Computed values

Y3Si5ON9 (Pbcm); r²SCAN; bulk over shear modulus 1.57; longitudinal sound speed 8.96 km/s; transverse sound speed 5.26 km/s; mean sound speed 5.83 km/s; Debye temperature 760 K; minimum lattice thermal conductivity 2.1 W/(m K)
sinhalite (MgAlBO4); GW (G0W0@r²SCAN); computed band gap 9.94 eV